1. lanthanum molybdenum nitride La₂MoN₃ (space group Immm, #71), neutral nitrogen-site vacancy (V_{N}), in the nitrogen-rich limit: r2SCAN formation energy 2.1 eV
2. C1b MnPtSb, neutral manganese-site vacancy (V_{Mn}), in the manganese-rich limit: r2SCAN formation energy 1.6 eV
3. CuGaOS (space group P2₁/c, #14), neutral copper-site vacancy (V_{Cu}), in the copper-rich limit: r2SCAN formation energy 0.0 eV
4. CoNi2 (space group Immm), neutral Ni vacancy, Ni-rich: r2SCAN formation energy 1.7 eV
5. IrCdIn intermetallic (space group Pmmm, #47), neutral indium-site vacancy (V_{In}), in the indium-rich limit: r2SCAN formation energy 2.2 eV
6. olivine-type Ca₂SnS₄, neutral sulfur-site vacancy (V_{S}), in the sulfur-rich limit: r2SCAN formation energy 1.9 eV
7. Ag2In2TeS3 (space group C2), neutral In vacancy, In-rich: r2SCAN formation energy 3.7 eV
8. magnesium cadmium zinc selenide Mg₂CdZn₂Se₅ (space group Imm2, #44), neutral selenium-site vacancy (V_{Se}), in the selenium-rich limit: r2SCAN+rVV10 formation energy 3.1 eV